compound & symmetry & method & remark & result \\
\hline
monoclinic Al2(HPO3)3·4H2O & #4 & r2SCAN meta-GGA & - & elastic constant (C44) 33.2 GPa; elastic constant (C55) 17.8 GPa; elastic constant (C66) 33.5 GPa; elastic constant (C15) -4.1 GPa; elastic constant (C25) 1.5 GPa; elastic constant (C35) 3.2 GPa \\
orthorhombic Os3ScB4 & #63 & r2SCAN meta-GGA & - & elastic constant (C11) 563 GPa; elastic constant (C12) 181 GPa; elastic constant (C13) 145 GPa; elastic constant (C22) 574 GPa; elastic constant (C23) 197 GPa; elastic constant (C33) 587 GPa \\
MgAgAuIn & F-43m & r2SCAN meta-GGA & - & elastic constant (C11) 96.8 GPa; elastic constant (C12) 88.4 GPa; elastic constant (C44) 52.4 GPa \\
hexagonal NiCaO3 & #186 & r2SCAN+U & elastically unstable & elastic constant (C11) 163 GPa; elastic constant (C12) 44.5 GPa; elastic constant (C13) 25.7 GPa; elastic constant (C33) 278 GPa; elastic constant (C44) -9.2 GPa \\
monoclinic CsH3Se2O8 & #14 & r2SCAN meta-GGA & - & elastic constant (C44) 3.6 GPa; elastic constant (C55) 4.0 GPa; elastic constant (C66) 8.2 GPa; elastic constant (C15) -0.8 GPa; elastic constant (C25) -0.9 GPa; elastic constant (C35) 0.1 GPa \\
MgCo4P2 & P42/mnm & r2SCAN meta-GGA & - & elastic constant (C11) 255 GPa; elastic constant (C12) 157 GPa; elastic constant (C13) 125 GPa; elastic constant (C33) 270 GPa; elastic constant (C44) 80.2 GPa; elastic constant (C66) 117 GPa \\
monoclinic SnPdCa2O6 & #14 & r2SCAN meta-GGA & - & elastic constant (C11) 251 GPa; elastic constant (C12) 139 GPa; elastic constant (C13) 101 GPa; elastic constant (C22) 282 GPa; elastic constant (C23) 102 GPa; elastic constant (C33) 293 GPa \\
triclinic C24H22K2O12P4 & #2 & r2SCAN+rVV10 & - & elastic constant (C44) 5.0 GPa; elastic constant (C55) 8.8 GPa; elastic constant (C66) 14.6 GPa; elastic constant (C14) 0.3 GPa; elastic constant (C15) -6.0 GPa; elastic constant (C16) -2.2 GPa \\